Calculated properties

Formula; Space group; Theory; ΔEf [eV/atom]
Pd4YB; P6/mmm; DFT (PBEsol); -0.64